DFT results

When a C atom (bonded to 3 H and N; C-N 1.44 Å; one of 4 alike) of intact adsorbed Sn(NMe2)4 on bare (0001)-oriented ruthenium surface (coverage 0.99 per nm²) is calculated with PBEsol ΔSCF on r²SCAN+rVV10 geometries (remark: not checked against measurements; partly dissociated, with a bond stretched by over 18%; at best metastable, as a reacted form is lower), the ΔBE(C 1s) relative to C bound to 3 H and N in TDMASn vapor after adding the pre-adsorption work function φ is -1.06 eV.